At the DFT (PBE) level, Li2TiF6 in P42/mnm (-0.5% uniaxial strain along [100]) shows a strain-induced change in total energy of 0.053 meV atom⁻¹ and a uniaxial stress (tension positive) of -0.302 GPa. According to PBE0, Ba$_2$O$_9$SrTi$_3$ in Pmm2 has a computed min. direct gap of 4.554 eV. At the MACE-MPA-0 (machine-learned potential) level, Sr4Al2PN in Amm2 shows a volume of 29 A^3/atom. At the hybrid DFT (HSE06) level, GaLi$_2$O$_4$Rh in P$\bar{3}$m1 shows a computed min. direct gap of 2.557 eV. At the DFT (PBE) level, Li$_2$N$_2$Sn in P$\bar{3}$m1 (+1% uniaxial strain along [0001]) shows an average high-frequency dielectric constant of 6.199, a directionally averaged long-wavelength refractive index of 2.490 and a n$_e$ − n$_o$ of -0.285. At the Stillinger-Weber (force field) level, Zn4S3Se in P3m1 shows a volume of 21 A^3/atom. At the PBE+U level, F$_2$Fe$_3$Nb$_4$O$_{12}$ in R$\bar{3}$m shows a maximum spin magnetic moment on a single atom of 3.790 Bohr magnetons. According to MACE-MPA-0 (machine-learned potential), CoFePtNi9 in P4mm (remark: without LO-TO splitting) has a top zone-centre optical mode of 256 cm^-1. At the DFT-LDA level, MoTe$_4$W in P$\bar{6}$m2 shows a softest optical mode frequency at q = 0 (negative if unstable) of 27.73 cm^-1. According to PET-MAD-S 1.6 (machine-learned potential), CSi$_7$ in P$\bar{4}$3m has a formation energy of 0.2 eV per atom. At the DFT (PBE) level, RbOH in Cmcm (-2% biaxial strain in the (001) plane) (remark: without LO-TO splitting) shows a top zone-centre optical mode of 3708 cm^-1. At the DFT-LDA level, AgTi in P4/nmm shows a softest optical mode frequency at q = 0 (negative if unstable) of 148.6 cm^-1.